Relaxed structures from a DFT study of an ordered monolayer of the alcohol C10H5F17O (R-OH → RO* + H*, R = 1H,1H,2H,2H-perfluorodecyl, H* on a surface anion) on bare rutile SnO2(110)

They can include metastable forms, forms that only their symmetry keeps from distorting, and reference structures, such as a clean host or a free molecule. Many lattices were held, and may come from another functional. Learned potentials proposed many of the starting structures, and made any amorphous part.

A slab (20 C, 34 F, 10 H, 50 O and 24 Sn atoms), relaxed in rev-vdW-DF2 with the first 36 atoms held:
138
Lattice="-9.0874 1.8329 0 1.2239 -7.3316 0 0 0 48" pbc="T T F"
O -0.701 -4.583 1
O -7.167 -0.917 1
O -4.546 0.916 1
Sn -2.011 -5.499 2.164
Sn 0.61 -3.666 2.164
Sn -5.856 0 2.164
O -5.841 -5.604 2.286
O -3.22 -3.771 2.286
O -7.269 -3.562 2.285
O -0.599 -1.938 2.286
O -4.648 -1.729 2.285
O -2.027 0.104 2.285
Sn -5.245 -3.666 2.57
Sn -2.623 -1.833 2.57
Sn -0.002 0 2.57
O -0.701 -4.583 3.616
O -7.167 -0.917 3.616
O -4.546 0.916 3.616
O -5.245 -3.666 4.556
O -2.624 -1.833 4.556
O -0.003 0 4.556
Sn -0.701 -4.582 5.634
Sn -7.167 -0.917 5.634
Sn -4.546 0.916 5.634
O -1.258 -6.576 5.745
O -2.765 -4.422 5.744
O -7.725 -2.91 5.745
O -0.144 -2.589 5.744
O -5.103 -1.077 5.745
O -6.61 1.077 5.744
Sn -6.555 -4.582 5.898
Sn -3.934 -2.749 5.898
Sn -1.313 -0.916 5.898
O -5.245 -3.666 7.166
O -2.623 -1.833 7.166
O -0.002 0 7.166
O -7.176 -0.904 7.746
O -3.297 -6.378 7.785
O -0.736 -4.597 7.787
Sn 0.586 -3.678 9.045
Sn -5.838 0.023 9.038
O -4.685 -1.675 9.146
O -5.811 -5.639 9.223
Sn -2.013 -5.492 9.199
O -3.192 -3.814 9.21
O -7.303 -3.515 9.191
O -0.565 -1.98 9.191
Sn -2.628 -1.825 9.249
O -2.058 0.161 9.184
Sn 1.215 -7.328 9.258
Sn -5.244 -3.653 9.254
O -7.152 -0.926 10.337
O -0.657 -4.556 10.503
O -4.578 0.874 10.497
O -5.255 -3.576 11.324
O -2.653 -1.789 11.282
O -0.032 -0.005 11.332
Sn -7.165 -0.908 12.316
O -2.752 -4.41 12.444
O -6.681 1.047 12.528
O -1.299 -6.559 12.578
Sn -3.344 -6.385 12.623
Sn -6.556 -4.557 12.605
Sn -0.708 -4.566 12.636
O -7.671 -2.846 12.593
Sn -3.892 -2.721 12.696
O -0.066 -2.558 12.701
Sn -1.366 -0.918 12.689
O -5.187 -1.058 12.811
O 1.175 -7.201 13.999
O -5.173 -3.798 13.995
O -2.588 -1.873 13.963
H -4.6 -4.585 14.379
H 0.663 -6.479 14.478
O -3.66 -5.821 14.59
O -0.471 -4.932 14.631
H -8.074 -1.748 15.26
H -6.236 0.065 15.32
H -0.678 -3.01 15.44
C -0.024 -3.898 15.509
H -4.086 -1.109 15.527
C -5.365 0.673 15.644
C -4.247 -0.232 16.173
H -3.305 0.339 16.178
H -4.497 -5.982 16.442
F -6.997 -3.572 16.635
F 0.312 -6.726 16.656
C -0.053 -4.383 16.957
C 0.848 -5.577 17.218
H -1.079 -4.663 17.248
F -3.921 -2.967 17.433
H 0.268 -3.553 17.608
C -4.523 -0.675 17.59
F -2.289 -1.491 17.69
F -5.823 -1.14 17.72
C -3.563 -1.812 18.082
F -4.411 0.406 18.444
F -8.696 0.992 18.469
F -5.822 -4.878 18.708
C -8.044 -4.027 18.74
C -7.081 -5.206 19.128
F -0.205 -6.115 19.251
F -7.563 -2.886 19.317
F -2.999 -4.39 19.493
C -3.546 -2.063 19.632
F -1.334 -2.941 19.715
F -4.828 -2.324 20.028
C -2.612 -3.235 20.108
F -3.112 -0.924 20.243
F -7.585 -0.455 20.43
C -7.041 -5.515 20.673
F -5.999 1.073 20.715
F -0.429 -0.4 21.061
C -7.252 0.692 21.093
F -6.704 -4.371 21.332
F -2.034 -5.791 21.566
F -0.376 -4.324 21.741
C -2.611 -3.473 21.666
F -3.883 -3.787 22.048
C -1.647 -4.62 22.147
F -2.235 -2.319 22.287
F -6.718 -1.944 22.455
F -5.006 -0.534 22.576
C -7.221 0.384 22.637
C -6.265 -0.795 23.032
F -8.479 0.059 23.053
F -5.591 -5.825 23.299
C -1.613 -4.833 23.7
F -2.405 0.126 23.722
F 0.564 -5.869 23.771
C -0.715 -6.024 24.181
F -2.878 -5.077 24.152
F -1.138 -3.704 24.3
C -6.145 -1.075 24.568
F -5.33 -2.143 24.735
F -7.351 -1.362 25.106
F -5.612 -0.021 25.22
F -0.736 -6.048 25.533

A slab (20 C, 34 F, 10 H, 50 O and 24 Sn atoms), relaxed in rev-vdW-DF2 with the first 36 atoms held:
138
Lattice="7.8635 5.4987 0 -3.8451 5.4987 0 0 0 48" pbc="T T F"
O 0.697 4.582 1
O 3.318 6.415 1
O 5.939 8.248 1
Sn -0.614 3.666 2.164
Sn 2.007 5.498 2.164
Sn 4.628 7.331 2.164
O 0.594 1.937 2.285
O 3.216 3.77 2.285
O -1.823 5.394 2.286
O 5.837 5.603 2.285
O 0.799 7.226 2.286
O 3.42 9.059 2.286
Sn 2.619 1.833 2.57
Sn 5.24 3.666 2.57
Sn 7.861 5.499 2.57
O 0.697 4.582 3.616
O 3.318 6.415 3.616
O 5.939 8.248 3.616
O 2.619 1.833 4.556
O 5.24 3.666 4.556
O 7.861 5.499 4.556
Sn 0.696 4.582 5.634
Sn 3.317 6.415 5.634
Sn 5.939 8.248 5.634
O 0.139 2.589 5.745
O 2.76 4.421 5.745
O -1.367 4.743 5.744
O 5.381 6.254 5.745
O 1.254 6.576 5.744
O 3.875 8.409 5.744
Sn 1.308 0.917 5.898
Sn 3.929 2.749 5.898
Sn 6.551 4.582 5.898
O 2.619 1.833 7.166
O 5.24 3.666 7.166
O 7.861 5.499 7.166
O 0.665 4.626 7.747
O 3.318 6.478 7.78
O 5.879 8.27 7.781
Sn -0.649 3.672 9.049
Sn 2.011 5.533 9.047
O 0.539 1.999 9.091
O 3.177 3.845 9.092
Sn 2.593 1.871 9.242
O -1.802 5.368 9.244
O 5.794 5.667 9.176
O 0.817 7.199 9.239
Sn 4.614 7.353 9.168
Sn -0.017 0.033 9.266
Sn 5.215 3.692 9.264
O 3.434 9.042 9.283
O 0.745 4.509 10.34
O -1.879 2.728 10.487
O 3.321 6.366 10.481
O -0.07 0.185 11.342
O 2.486 2.035 11.27
O 5.101 3.798 11.335
Sn 0.675 4.601 12.324
O -1.345 4.812 12.383
O 1.158 6.577 12.357
O 3.827 8.471 12.361
Sn -1.976 2.836 12.601
Sn 6.51 4.655 12.609
Sn 3.238 6.506 12.588
Sn 1.338 1.002 12.694
Sn 3.85 2.78 12.692
O 0.104 2.689 12.798
O 2.677 4.508 12.792
O 5.319 6.329 12.806
O -3.77 5.399 13.981
O -1.19 7.306 13.973
O 1.474 9.1 13.984
H -3.227 4.639 14.418
H 2.056 8.318 14.358
O -2.182 3.376 14.576
O 2.826 6.973 14.578
H 1.906 5.135 15.012
H 0.827 6.561 15.073
C 1.846 6.199 15.304
H 5.269 6.96 15.332
H -0.051 2.019 15.485
C 5.669 7.931 15.661
C -0.79 2.255 16.266
H 4.983 8.328 16.426
F 6.761 5.416 16.628
H -0.469 3.174 16.78
F 4.001 4.905 16.75
C 2.074 6.318 16.816
H 2.666 7.218 17.043
F 2.022 3.965 17.066
F -2.313 6.142 17.181
H 1.11 6.413 17.343
C 7.053 6.611 17.264
C 2.775 5.092 17.358
C 0.513 0.903 18.071
F 6.047 6.834 18.188
F 4.194 9.572 18.501
F 0.779 2.078 18.713
C 2.983 5.142 18.899
F 3.491 2.805 18.992
F -1.101 4.448 19.126
C -3.364 5.249 19.136
F 5.171 4.227 19.172
F 3.548 6.351 19.201
C 3.87 4.007 19.517
F 1.741 5.087 19.482
C -2.038 5.014 19.95
F 7.364 5.544 20.034
F -1.574 6.217 20.388
F 4.997 8.437 20.809
C 3.762 3.937 21.084
F 1.241 7.452 21.089
C -2.233 4.081 21.201
F -0.336 2.625 21.28
F 2.568 3.362 21.41
F 3.795 5.211 21.571
F 2.209 9.347 21.728
C 1.058 8.617 21.776
C -0.898 3.68 21.936
F -0.024 4.727 21.907
F -3.018 4.741 22.1
F 2.82 7.061 23.335
F -0.123 7.238 23.33
C 0.76 8.278 23.281
C -1.135 3.283 23.435
F 5.654 7.938 23.505
F 0.273 1.341 23.608
F 4.039 3.868 23.88
F 1.194 3.301 23.994
C 0.067 2.568 24.129
C 2.043 7.891 24.092
F -1.399 4.41 24.156
F 2.746 9.023 24.377
F 1.3 5.906 25.228
F -0.209 2.434 25.446
C 1.754 7.159 25.444
F 2.902 7.083 26.153
F 0.837 7.843 26.166

A slab (20 C, 34 F, 10 H, 50 O and 24 Sn atoms), relaxed in rev-vdW-DF2 with the first 36 atoms held:
138
Lattice="-9.0874 1.8329 0 1.2239 -7.3316 0 0 0 48" pbc="T T F"
O -0.701 -4.583 1
O -7.167 -0.917 1
O -4.546 0.916 1
Sn -2.011 -5.499 2.164
Sn 0.61 -3.666 2.164
Sn -5.856 0 2.164
O -5.841 -5.604 2.286
O -3.22 -3.771 2.286
O -7.269 -3.562 2.285
O -0.599 -1.938 2.286
O -4.648 -1.729 2.285
O -2.027 0.104 2.285
Sn -5.245 -3.666 2.57
Sn -2.623 -1.833 2.57
Sn -0.002 0 2.57
O -0.701 -4.583 3.616
O -7.167 -0.917 3.616
O -4.546 0.916 3.616
O -5.245 -3.666 4.556
O -2.624 -1.833 4.556
O -0.003 0 4.556
Sn -0.701 -4.582 5.634
Sn -7.167 -0.917 5.634
Sn -4.546 0.916 5.634
O -1.258 -6.576 5.745
O -2.765 -4.422 5.744
O -7.725 -2.91 5.745
O -0.144 -2.589 5.744
O -5.103 -1.077 5.745
O -6.61 1.077 5.744
Sn -6.555 -4.582 5.898
Sn -3.934 -2.749 5.898
Sn -1.313 -0.916 5.898
O -5.245 -3.666 7.166
O -2.623 -1.833 7.166
O -0.002 0 7.166
O -0.733 -4.538 7.75
O -3.382 -6.386 7.783
O -7.17 -0.854 7.781
Sn -8.474 -1.799 9.045
Sn -2.047 -5.491 9.057
O -7.311 -3.495 9.134
O -4.7 -1.661 9.12
O -2.074 0.175 9.088
O -3.202 -3.796 9.241
O -0.579 -1.963 9.243
Sn -2.648 -1.797 9.248
Sn -5.87 0.024 9.171
Sn 1.192 -7.301 9.256
O -5.83 -5.621 9.286
Sn -5.262 -3.63 9.261
O -0.649 -4.65 10.347
O -7.165 -0.972 10.483
O -4.495 0.887 10.495
O 1.074 -7.181 11.328
O -5.344 -3.464 11.33
O -2.744 -1.633 11.277
Sn -0.75 -4.53 12.329
O -2.772 -4.341 12.341
O -0.225 -2.576 12.385
O -6.655 1.14 12.356
Sn -3.371 -6.328 12.624
Sn -6.589 -4.521 12.603
Sn -7.235 -0.836 12.582
Sn -3.935 -2.644 12.685
Sn -1.393 -0.872 12.696
O -1.276 -6.434 12.834
O -7.823 -2.851 12.817
O -5.184 -0.983 12.832
O -5.186 -3.751 13.976
O -2.595 -1.856 13.957
O -9.01 1.77 13.988
H -4.573 -4.524 14.361
H -8.444 0.972 14.361
O -3.555 -5.62 14.561
O -7.607 -0.31 14.556
H -0.13 -3.378 15.139
H -7.323 -3.107 15.265
C -8.257 -1.146 15.527
H -3.593 -0.687 15.538
C -3.697 -6.294 15.825
H -5.826 0.414 15.817
C -7.328 -2.273 15.98
H -1.546 -6.531 16.07
H -6.303 -1.882 16.052
C -3.687 0.202 16.184
H -8.508 -0.492 16.381
H -3.832 -5.493 16.572
F -6.979 -5.068 17.087
F 0.101 -5.195 17.298
C -7.709 -2.821 17.335
F -2.988 -2.453 17.336
F -5.447 -3.539 17.535
C -3.781 -0.23 17.634
F -1.493 -0.868 17.726
C -6.725 -3.937 17.827
F -5.045 -0.746 17.891
C -2.743 -1.318 18.067
F -7.737 -1.812 18.267
F -2.404 -6.471 18.461
F -7.314 0.795 19.119
F -1.996 -3.924 19.338
C -6.798 -4.269 19.357
F -4.547 -5 19.536
F 1.004 -6.459 19.645
C -2.762 -1.671 19.601
C -5.819 -5.402 19.826
F -0.496 -2.352 19.776
F -4.027 -2.068 19.924
F -6.485 -3.143 20.055
C -1.757 -2.789 20.054
F -2.463 -0.542 20.304
F -6.387 -0.648 21.149
C -5.897 -5.723 21.365
F -1.111 -5.394 21.394
C -1.841 -3.132 21.59
F -4.846 0.892 21.553
F -8.388 1.199 21.656
F 0.435 -3.856 21.781
C -6.12 0.496 21.84
F -3.105 -3.561 21.87
F -5.636 -4.582 22.062
C -0.841 -4.244 22.073
F -1.596 -1.996 22.302
F -5.355 -2.077 23.179
F -0.039 -6.792 23.444
C -6.188 0.175 23.374
C -0.919 -4.553 23.61
F -3.9 -0.515 23.686
F -7.44 -0.266 23.687
F -2.17 -5.006 23.906
C -5.176 -0.921 23.853
F -7.717 -3.364 23.985
F -4.71 -6.025 24.091
C 0.098 -5.63 24.117
F -0.685 -3.417 24.326
F -5.389 -1.147 25.169
F -0.147 -5.857 25.428

A slab (48 O and 24 Sn atoms), relaxed in rev-vdW-DF2 with the first 36 atoms held:
72
Lattice="-9.0874 1.8329 0 1.2239 -7.3316 0 0 0 48" pbc="T T F"
O -0.701 -4.583 1
O -7.167 -0.917 1
O -4.546 0.916 1
Sn -2.011 -5.499 2.164
Sn 0.61 -3.666 2.164
Sn -5.856 0 2.164
O -5.841 -5.604 2.286
O -3.22 -3.771 2.286
O -7.269 -3.562 2.285
O -0.599 -1.938 2.286
O -4.648 -1.729 2.285
O -2.027 0.104 2.285
Sn -5.245 -3.666 2.57
Sn -2.623 -1.833 2.57
Sn -0.002 0 2.57
O -0.701 -4.583 3.616
O -7.167 -0.917 3.616
O -4.546 0.916 3.616
O -5.245 -3.666 4.556
O -2.624 -1.833 4.556
O -0.003 0 4.556
Sn -0.701 -4.582 5.634
Sn -7.167 -0.917 5.634
Sn -4.546 0.916 5.634
O -1.258 -6.576 5.745
O -2.765 -4.422 5.744
O -7.725 -2.91 5.745
O -0.144 -2.589 5.744
O -5.103 -1.077 5.745
O -6.61 1.077 5.744
Sn -6.555 -4.582 5.898
Sn -3.934 -2.749 5.898
Sn -1.313 -0.916 5.898
O -5.245 -3.666 7.166
O -2.623 -1.833 7.166
O -0.002 0 7.166
O -3.327 -6.406 7.744
O -0.706 -4.578 7.745
O -7.173 -0.909 7.743
Sn -2.013 -5.497 9.031
Sn 0.607 -3.665 9.026
Sn -5.858 0.002 9.026
O -5.804 -5.656 9.193
O -3.183 -3.823 9.193
O -7.309 -3.506 9.171
O -0.562 -1.991 9.191
O -4.688 -1.672 9.168
O -2.066 0.161 9.172
Sn 1.219 -7.329 9.296
Sn -5.248 -3.662 9.296
Sn -2.626 -1.829 9.298
O -0.697 -4.587 10.394
O -7.162 -0.925 10.39
O -4.539 0.904 10.392
O 1.21 -7.319 11.345
O -5.26 -3.644 11.345
O -2.638 -1.813 11.348
Sn -0.7 -4.586 12.4
Sn -7.167 -0.92 12.396
Sn -4.546 0.913 12.398
O -1.299 -6.521 12.737
O -2.731 -4.473 12.671
O -7.763 -2.857 12.726
O -0.109 -2.642 12.69
O -5.145 -1.022 12.744
O -6.576 1.027 12.668
Sn -6.556 -4.583 12.817
Sn -3.935 -2.749 12.823
Sn -1.314 -0.917 12.823
O -5.232 -3.688 14.014
O -2.613 -1.85 14.018
O -9.082 1.823 14.014

A slab (10 C, 17 F, 5 H, 33 O and 16 Sn atoms), relaxed in rev-vdW-DF2 with the first 24 atoms held:
81
Lattice="-6.4663 3.6658 0 -5.2423 -3.6658 0 0 0 48" pbc="T T F"
O -7.167 -0.917 1
O -4.546 0.916 1
Sn -5.856 0 2.164
Sn -3.235 1.833 2.164
O -4.648 -1.729 2.285
O -9.686 -0.105 2.286
O -2.027 0.104 2.285
O -7.065 1.728 2.286
Sn -2.623 -1.833 2.57
Sn -0.002 0 2.57
O -7.167 -0.917 3.616
O -4.546 0.916 3.616
O -2.624 -1.833 4.556
O -0.003 0 4.556
Sn -7.167 -0.917 5.634
Sn -4.546 0.916 5.634
O -5.103 -1.077 5.745
O -9.231 -0.756 5.744
O -2.482 0.756 5.745
O -6.61 1.077 5.744
Sn -3.934 -2.749 5.898
Sn -1.313 -0.916 5.898
O -2.623 -1.833 7.166
O -0.002 0 7.166
O -7.187 -0.886 7.767
O -4.577 0.961 7.766
Sn -8.476 -1.806 9.077
O -4.689 -1.662 9.127
Sn -5.882 0.007 9.078
O -2.075 0.167 9.126
Sn -5.263 -3.639 9.25
O -7.048 1.694 9.247
Sn -2.643 -1.803 9.278
O -9.66 -0.131 9.251
O -4.504 0.858 10.375
O -7.145 -0.951 10.491
O -5.357 -3.505 11.281
O -2.713 -1.693 11.36
O -9.287 -0.749 12.435
Sn -4.582 0.964 12.362
O -6.604 1.131 12.429
Sn -7.204 -0.857 12.627
Sn -3.992 -2.716 12.69
Sn -1.315 -0.842 12.701
O -5.114 -0.957 12.811
O -2.593 0.815 12.84
O -11.701 0.004 13.943
O -9.007 1.723 14.012
H -8.44 0.953 14.413
O -7.475 -0.298 14.599
H -3.344 1.723 15.314
H -6.047 -2.375 15.402
C -7.85 -1.192 15.659
C -6.606 -1.886 16.22
H -8.341 -0.581 16.437
F -2.535 -0.248 16.64
H -5.947 -1.147 16.702
F -6.28 3.014 16.725
C -1.708 0.701 17.222
C -0.443 -0.032 17.775
F -5.625 0.881 18.195
F -4.845 -2.736 18.271
F -2.399 1.227 18.3
F -8.117 1.694 18.492
C -7.146 2.568 18.9
C -5.858 1.726 19.248
F -4.793 2.567 19.382
F -4.225 -0.614 19.818
F -1.114 -0.447 20.015
F -7.011 -0.016 20.376
C -5.976 0.859 20.554
C -4.669 0.059 20.918
F -3.716 0.96 21.299
F -9.58 1.151 21.426
F -6.257 1.673 21.612
F -5.777 -1.915 21.707
C -4.851 -0.983 22.075
C -3.554 -1.77 22.465
F -2.569 -0.938 22.86
F -5.291 -0.334 23.192
F -3.857 -2.601 23.489

A slab (10 C, 17 F, 5 H, 33 O and 16 Sn atoms), relaxed in rev-vdW-DF2 with the first 24 atoms held:
81
Lattice="5.2423 3.6658 0 -3.8451 5.4987 0 0 0 48" pbc="T T F"
O 0.697 4.582 1
O 3.318 6.415 1
Sn -0.614 3.666 2.164
Sn 2.007 5.498 2.164
O 0.594 1.937 2.285
O 3.216 3.77 2.285
O -1.823 5.394 2.286
O 0.799 7.226 2.286
Sn 2.619 1.833 2.57
Sn 5.24 3.666 2.57
O 0.697 4.582 3.616
O 3.318 6.415 3.616
O 2.619 1.833 4.556
O 5.24 3.666 4.556
Sn 0.696 4.582 5.634
Sn 3.317 6.415 5.634
O 0.139 2.589 5.745
O 2.76 4.421 5.745
O -1.367 4.743 5.744
O 1.254 6.576 5.744
Sn 1.308 0.917 5.898
Sn 3.93 2.749 5.898
O 2.619 1.833 7.166
O 5.24 3.666 7.166
O 0.666 4.624 7.761
O 3.292 6.449 7.765
O 0.561 2.011 9.126
Sn -0.615 3.693 9.073
O 3.156 3.825 9.124
Sn 1.979 5.505 9.074
Sn 5.214 3.701 9.247
O -1.805 5.364 9.25
Sn 2.603 1.854 9.288
O 0.82 7.197 9.251
O 3.363 6.347 10.375
O 0.71 4.556 10.474
O 5.114 3.848 11.278
O 2.539 1.955 11.375
O -1.439 4.727 12.405
Sn 3.302 6.422 12.366
O 1.276 6.631 12.427
Sn 0.633 4.664 12.597
Sn 1.247 0.933 12.69
Sn 3.945 2.828 12.716
O 0.066 2.668 12.835
O 2.704 4.506 12.778
O -3.798 5.464 13.966
O -1.147 7.229 14.008
H -0.562 6.442 14.387
O 0.333 5.217 14.578
H -1.086 3.795 15.241
H 1.135 2.671 15.44
C -0.215 4.379 15.604
F 2.92 4.467 15.783
C 0.796 3.402 16.188
H -0.591 5.051 16.394
C 2.031 4.067 16.769
H 0.298 2.837 16.994
F -0.993 7.366 17.141
F 1.251 8.676 17.069
F 1.698 5.197 17.486
C 2.802 3.107 17.73
C 4.269 3.508 18.103
F 4.326 4.862 18.293
F -2.214 3.7 18.735
F 2.069 3.009 18.884
F -2.274 5.867 19.209
F 0.519 7.002 19.391
C 0.937 8.299 19.411
C -2.746 4.641 19.572
F -0.018 4.553 20.233
F 4.232 3.428 20.492
F -0.74 2.528 20.783
C -2.267 4.34 21.038
C -0.78 3.848 21.119
F 2.179 7.038 21.58
F -2.396 5.482 21.776
F 1.064 3.341 22.521
C -0.12 3.994 22.528
F 0.107 5.29 22.827
F -0.914 3.451 23.478

A slab (10 C, 17 F, 5 H, 33 O and 16 Sn atoms), relaxed in rev-vdW-DF2 with the first 24 atoms held:
81
Lattice="-6.4663 3.6658 0 -5.2423 -3.6658 0 0 0 48" pbc="T T F"
O -7.167 -0.917 1
O -4.546 0.916 1
Sn -5.856 0 2.164
Sn -3.235 1.833 2.164
O -4.648 -1.729 2.285
O -9.686 -0.105 2.286
O -2.027 0.104 2.285
O -7.065 1.728 2.286
Sn -2.623 -1.833 2.57
Sn -0.002 0 2.57
O -7.167 -0.917 3.616
O -4.546 0.916 3.616
O -2.624 -1.833 4.556
O -0.003 0 4.556
Sn -7.167 -0.917 5.634
Sn -4.546 0.916 5.634
O -5.103 -1.077 5.745
O -9.231 -0.756 5.744
O -2.482 0.756 5.745
O -6.61 1.077 5.744
Sn -3.934 -2.749 5.898
Sn -1.313 -0.916 5.898
O -2.623 -1.833 7.166
O -0.002 0 7.166
O -7.188 -0.886 7.765
O -4.577 0.962 7.764
Sn -8.475 -1.806 9.076
O -4.69 -1.662 9.12
Sn -5.882 0.008 9.076
O -2.075 0.166 9.122
Sn -5.263 -3.638 9.25
O -9.66 -0.132 9.248
O -7.048 1.695 9.249
Sn -2.644 -1.804 9.278
O -4.503 0.856 10.373
O -7.142 -0.95 10.486
O -5.359 -3.5 11.281
O -2.721 -1.699 11.359
O -9.281 -0.741 12.427
Sn -4.575 0.969 12.359
O -6.594 1.136 12.424
Sn -7.206 -0.859 12.621
Sn -4.001 -2.721 12.699
Sn -1.321 -0.849 12.692
O -5.118 -0.953 12.83
O -2.589 0.81 12.809
O -6.471 3.658 13.945
O -9.014 1.719 14.011
H -8.481 0.922 14.408
O -7.622 -0.404 14.591
H -5.68 0.106 15.242
H -6.092 -2.416 15.423
C -6.628 -0.32 15.625
C -6.378 -1.708 16.219
H -7.014 0.374 16.39
H -7.298 -2.079 16.702
F -4.079 -1.247 16.677
F -6.036 3.335 16.824
C -5.268 -1.698 17.243
C -4.977 -3.104 17.852
F -9.071 0.339 17.965
F -5.567 -0.835 18.278
F -0.836 0.182 18.572
C -10.175 0.465 18.771
F -5.51 1.834 19.101
F -8.161 -1.869 19.342
F -3.578 -2.065 19.506
C -10.222 -0.758 19.755
C -8.816 -1.167 20.313
F -8.107 -0.036 20.601
F -5.786 3.233 20.806
F -2.247 -0.239 21.074
F -4.652 0.698 21.461
C -3.648 1.612 21.607
F -6.496 -2.001 21.657
C -2.316 0.84 21.901
F -9.179 -1.249 22.671
F -1.103 -0.507 23.432
C -2.177 0.313 23.366
F -3.28 -0.385 23.721
F -7.238 -2.338 24.236

A slab (20 C, 34 F, 10 H, 82 O and 40 Sn atoms), relaxed in rev-vdW-DF2 with the first 60 atoms held:
186
Lattice="-14.3298 -1.8329 0 1.2239 -7.3316 0 0 0 48" pbc="T T F"
O -3.322 -6.416 1
O -12.409 -4.583 1
O -0.701 -4.583 1
O -9.788 -2.75 1
O -7.167 -0.917 1
Sn -4.632 -7.332 2.164
Sn -2.011 -5.499 2.164
Sn -11.099 -3.666 2.164
Sn 0.61 -3.666 2.164
Sn -8.477 -1.833 2.164
O -8.462 -7.437 2.286
O -12.511 -7.227 2.285
O -0.803 -7.227 2.285
O -5.841 -5.604 2.286
O -9.89 -5.394 2.285
O -3.22 -3.771 2.286
O -7.269 -3.561 2.285
O -12.307 -1.938 2.286
O -0.599 -1.938 2.286
O -4.648 -1.729 2.285
Sn -10.487 -7.332 2.57
Sn -7.866 -5.499 2.57
Sn -5.245 -3.666 2.57
Sn -2.623 -1.833 2.57
Sn -0.002 0 2.57
O -3.322 -6.416 3.616
O -12.409 -4.583 3.616
O -0.701 -4.583 3.616
O -9.788 -2.75 3.616
O -7.167 -0.917 3.616
O -10.487 -7.331 4.556
O -7.866 -5.498 4.556
O -5.245 -3.666 4.556
O -2.624 -1.833 4.556
O -0.003 0 4.556
Sn -3.322 -6.415 5.634
Sn -12.41 -4.582 5.634
Sn -0.701 -4.582 5.634
Sn -9.788 -2.749 5.634
Sn -7.167 -0.916 5.634
O -8.007 -8.088 5.744
O -12.967 -6.576 5.745
O -1.258 -6.576 5.745
O -5.386 -6.255 5.744
O -10.346 -4.743 5.745
O -2.765 -4.422 5.744
O -7.725 -2.91 5.745
O -11.852 -2.589 5.744
O -0.144 -2.589 5.744
O -5.103 -1.077 5.745
Sn -11.798 -8.248 5.898
Sn -9.176 -6.415 5.898
Sn -6.555 -4.582 5.898
Sn -3.934 -2.749 5.898
Sn -1.313 -0.916 5.898
O -10.487 -7.332 7.166
O -7.866 -5.499 7.166
O -5.245 -3.666 7.166
O -2.623 -1.833 7.166
O -0.002 0 7.166
O -5.94 -8.2 7.744
O -9.838 -2.735 7.746
O -3.34 -6.389 7.772
O -12.431 -4.548 7.77
O -0.731 -4.544 7.765
Sn -8.491 -1.819 8.982
Sn -4.627 -7.304 9.091
O -12.556 -7.168 9.148
O -0.843 -7.161 9.134
Sn -2.031 -5.49 9.081
O -9.939 -5.324 9.11
Sn -11.127 -3.66 9.106
Sn 0.609 -3.644 9.072
O -7.31 -3.497 9.123
O -4.699 -1.67 9.143
O -8.432 -7.472 9.198
O -5.814 -5.634 9.245
O -3.207 -3.807 9.25
O -12.29 -1.97 9.242
O -0.575 -1.966 9.249
Sn -10.498 -7.303 9.265
Sn 1.205 -7.307 9.287
Sn -7.888 -5.475 9.263
Sn -5.266 -3.642 9.288
Sn -2.642 -1.809 9.256
O -0.672 -4.621 10.388
O -9.732 -2.757 10.375
O -7.165 -0.972 10.361
O -3.29 -6.459 10.487
O -12.403 -4.62 10.48
O -10.533 -7.18 11.299
O -7.966 -5.396 11.301
O -2.727 -1.685 11.292
O 1.127 -7.201 11.374
O -5.352 -3.539 11.376
Sn -5.985 -8.207 12.355
O -5.438 -6.254 12.401
Sn -0.742 -4.521 12.388
O -2.771 -4.375 12.43
Sn -9.821 -2.685 12.388
O -11.851 -2.51 12.364
O -0.197 -2.566 12.489
O -8.01 -8.067 12.574
Sn -3.354 -6.383 12.602
Sn -12.439 -4.516 12.595
Sn -11.784 -8.157 12.685
O -10.364 -4.604 12.714
Sn -6.632 -4.578 12.706
Sn -3.939 -2.687 12.706
Sn -1.379 -0.882 12.711
O -13.078 -6.516 12.797
O -1.265 -6.45 12.821
Sn -9.213 -6.346 12.775
O -7.776 -2.805 12.803
O -5.229 -1.046 12.806
O -10.537 -7.268 13.971
O -7.854 -5.492 13.993
O -5.179 -3.781 14.033
O -14.242 -1.929 14.039
O -2.674 -1.768 13.966
H -4.661 -4.537 14.472
H -13.698 -2.655 14.485
O -3.712 -5.965 14.56
O -12.577 -4.046 14.572
F -10.139 -2.23 14.826
F -1.319 -4.154 15.166
H -9.748 -4.656 15.28
H -11.879 -5.853 15.39
H -3.129 -7.772 15.458
C -11.944 -4.776 15.624
C -3.268 -6.702 15.695
H -1.082 -6.505 15.667
F -6.922 -7.876 15.824
C -10.52 -4.308 15.986
C -10.402 -2.81 16.105
C -1.943 -6.178 16.272
C -1.899 -4.66 16.34
F -3.152 -4.101 16.443
H -4.056 -6.62 16.46
H -12.577 -4.657 16.51
F -0.583 -2.007 16.506
F -8.088 -2.953 16.633
F -11.557 -2.234 16.556
F -8.885 -7.396 16.749
C -7.718 -8.08 16.92
F -6.331 -5.532 16.9
H -10.269 -4.753 16.966
C -9.234 -2.303 17.003
H -1.816 -6.598 17.283
F 0.219 -4.564 17.377
C -1.063 -4.1 17.532
F -12.901 -9.054 17.73
C -1.031 -2.534 17.682
F -2.302 -2.083 17.91
C -6.8 -5.911 18.122
C -6.99 -7.475 18.172
F -5.453 -3.248 18.185
F -5.767 -8.079 18.281
F -8.029 -5.348 18.319
F -9.539 -2.669 18.286
F -1.575 -4.629 18.686
F -13.183 -4.294 18.679
F -11.501 -7.023 18.825
F -4.541 -5.749 18.87
C -0.126 -1.993 18.854
C -0.076 -0.419 18.956
C -5.808 -5.364 19.217
F -7.724 -7.743 19.289
F -0.091 -7.325 19.346
C -5.809 -3.806 19.378
F -12.105 -2.159 19.635
F -7.06 -3.381 19.722
C -12.118 -9.025 19.972
C -12.025 -7.459 20.01
F -0.608 -2.474 20.036
F -13.269 -6.924 20.174
F -3.57 -3.643 20.27
F -6.121 -5.921 20.423
F -4.885 -1.892 20.419
C -4.842 -3.245 20.475
F -11.027 -5.54 20.968
F -9.889 -7.414 21.125
C -11.128 -6.878 21.154
F -13.661 -2.146 21.221
F -5.234 -3.64 21.705
F -11.679 -7.104 22.364
